DFT results

GaMg2SbN4 (space group Pc, No. 7) | r2SCAN+rVV10 | mean atomic volume: 12.8 A^3/atom
CrZrAs2 (space group P-3m1, No. 164) | r²SCAN | mean atomic volume: 18.8 A^3/atom